Calculated properties

V3Mo2Sn [Cmmm] by AM05 (remark: doubtful: it includes the strain energy of another functional's geometry) => mixing enthalpy with respect to Cmmm Mo5Sn and Cmmm V5Sn -103.8 meV/atom